r2SCAN+rVV10 run on wurtzite AlN with 4.17% Li and 4.17% P on the cation sublattice, relaxed lattice parameters and positions (zero stress), one Al44Li2P2N48 SQS, no configurational averaging finished: mean bond length at Al sites = 1.882 Å